| crystal | system | theory | remark | E_form (EF = electrode Fermi level, μ referenced to molecular O2 and N2) [eV] |
|---|---|---|---|---|
| O_N in the TiN(111)/a-HfO2/TiN(111) stack with 5.2 excess O per nm² | 3.6 Å deep in the electrode from interface 1, site with 6 Ti nearest neighbours, areal density 8.6×10¹³ cm⁻² | r2SCAN | one site in one model; not checked against measurements | -1.83 |